Calculated properties

At the r2SCAN level, ZnPt5P (space group P4/mmm) shows a calculated density of 16.96 g cm⁻³, an average nearest-neighbour interatomic distance of 2.519 Å, an a of 3.888 Å, a lattice constant c of 6.945 Å and a ⟨d_NN⟩ (Zn site, 12-fold coordination) of 2.785 Å.